Na3Ce2PuS6 in C2/m, monoclinic / r2SCAN shifted to the HSE06 gap / index of refraction at 589 nm almost perpendicular to the ab-plane 2.03 / refractive index n along [010] at λ = 589 nm 2.19 / 589 nm refractive index along an indicatrix axis inclined at 3° to a 2.23
MnAu4 in I4/mmm, tetragonal / r²SCAN / ρλ product along the least favorable axis 13.6 ×10⁻¹⁶ Ω m²
Na2TlSbS4 in P-42_1c, tetragonal / r2SCAN+rVV10 / V_zz(Na) -0.64 ×10²¹ V/m² / η of the EFG at Na 0.06 / magnitude of the Na quadrupole coupling constant 1.61 MHz / highest zero-field quadrupole resonance frequency of the Na nuclei 0.807 MHz / V_zz(Tl) -2.34 ×10²¹ V/m² / η of the EFG at Tl 0.00
NaTeI4 in I-4m2, tetragonal / r2SCAN+rVV10 / electronic DOS at the Fermi energy 0.16 per eV per atom
FrPbCl3 in P4/mbm, tetragonal / r2SCAN+rVV10 / average partial charge on francium by Bader partitioning 0.90 e / average partial charge on lead by Bader partitioning 1.32 e / average partial charge on chlorine by Bader partitioning -0.74 e
Rb5ErMo4O16 in P2/c, monoclinic / r²SCAN / E(VB) − E(VB−1) 0.00 eV
NiRhZnSn in F-43m, cubic / r²SCAN / Im ε_inter at ħω = 3 eV 9.6 / Im ε_inter at ħω = 5 eV 9.6
CeRhGa in Pnma, orthorhombic / r²SCAN / formation energy per atom -0.87 eV atom⁻¹
Mg3Zn2Ga3 in Cmcm / r²SCAN / minimum Zn–Ga interatomic distance 2.49 Å / minimum Mg–Ga interatomic distance 2.81 Å
Ta4NiPt in P4/mcc, tetragonal / r²SCAN / free-carrier plasma frequency 3.24 eV / r.m.s. Fermi speed 3.07 ×10⁵ m/s / product of electrical resistivity ρ and carrier mean free path λ 15.3 ×10⁻¹⁶ Ω m² / lowest Drude plasma frequency 2.76 eV / maximum plasma frequency 4.03 eV / product of resistivity and electron mean free path along the most favourable axis 10.2 ×10⁻¹⁶ Ω m²
LiFe4CrO8 in C2/m, monoclinic / r2SCAN+U / average partial charge on lithium by Bader partitioning 0.90 e / average partial charge on iron by Bader partitioning 1.87 e / average partial charge on chromium by Bader partitioning 1.88 e / average partial charge on oxygen by Bader partitioning -1.28 e
Li3GaN2 in Ia-3, cubic / r²SCAN / Ga 4s orbital occupancy per atom 0.8 / occupied Ga 4s band centre relative to the VBM -7.72 eV / Ga 4p orbital occupancy per atom 1.1 / occupied Ga 4p band centre relative to the VBM -3.12 eV / N 2p orbital occupancy per atom 4.6 / occupied N 2p band centre relative to the VBM -1.89 eV
KRuRhAs2 in I-4m2, tetragonal / r²SCAN / V_zz(K) -1.53 ×10²¹ V/m² / η of the EFG at K 0.00 / magnitude of the K quadrupole coupling constant 2.23 MHz / highest zero-field quadrupole resonance frequency of the K nuclei 1.12 MHz / V_zz(Ru) 2.20 ×10²¹ V/m² / η of the EFG at Ru 0.00
Ca4AsS2Br in I4/mmm / r2SCAN with spin–orbit coupling / spin splitting ΔE_VB 0.00 meV / coefficient α of the SOC-induced valence-band spin splitting 0.00 eV Å / CB spin splitting 0.00 meV / conduction-band spin-splitting coefficient α 0.00 eV Å
Cu4AuAl in C2/m / r²SCAN / minimum Cu–Al interatomic distance 2.57 Å / distance between nearest copper atoms 2.59 Å / minimum Au–Al interatomic distance 2.62 Å
C16H14FeN5O3S in P-1, triclinic / r2SCAN+rVV10 / minimum Fe–N interatomic distance 1.68 Å / minimum C–S interatomic distance 1.77 Å
HfZr3N4 in Pm-3m, cubic / r²SCAN / cell volume per atom 11.9 Å³/atom
LiGaCl4 in P21/c / r²SCAN / single-crystal elastic constant C11 31.7 GPa / single-crystal elastic constant C12 5.5 GPa / single-crystal elastic constant C13 7.7 GPa / single-crystal elastic constant C22 11.7 GPa / single-crystal elastic constant C23 4.8 GPa / single-crystal elastic constant C33 20.3 GPa
WNCl3 in P-1, triclinic / r2SCAN+rVV10 / W 5d orbital occupancy per atom 3.6 / occupied W 5d band centre relative to the VBM -3.55 eV / N 2p orbital occupancy per atom 3.8 / occupied N 2p band centre relative to the VBM -2.86 eV / Cl 3p orbital occupancy per atom 5.3 / occupied Cl 3p band centre relative to the VBM -1.93 eV
AuZnGe in F-43m, cubic / r²SCAN / Au 5d orbital occupancy per atom 9.6 / centroid of the occupied Au 5d PDOS (E_F = 0) -5.58 eV / Zn 3d orbital occupancy per atom 10 / centroid of the occupied Zn 3d PDOS (E_F = 0) -7.58 eV / Ge 4s orbital occupancy per atom 1.8 / centroid of the occupied Ge 4s PDOS (E_F = 0) -8.41 eV
SrCaPCl in P3m1, trigonal / r2SCAN+rVV10 / cell volume per atom 30.8 Å³/atom
NiSiSe3 in C2/m, monoclinic / r2SCAN+rVV10 / cell volume per atom 22.7 Å³/atom
C9H17CoN6 in P-1, triclinic / r2SCAN+rVV10 / average QTAIM atomic volume of Co 7.8 Å³ / average QTAIM atomic volume of C 8.6 Å³ / average QTAIM atomic volume of N 16.4 Å³ / average QTAIM atomic volume of H 5.8 Å³
alpha-B in R-3m / r²SCAN / B 2p orbital occupancy per atom 2.3 / occupied B 2p band centre relative to the VBM -5.66 eV